Calculated properties

Crystal  Symmetry  Case  Theory  Result
NaAuTe  P63/mmc  (11-20) surface, 7.1 Å film  HSEsol  theoretical band gap 2.24 eV
1T-tantalum diselenide  -  In atom occupying a Ta lattice site, under -3% of biaxial strain in the (0001) plane, 1 in 9  PBE+D3(BJ)  substitution energy 3.12 eV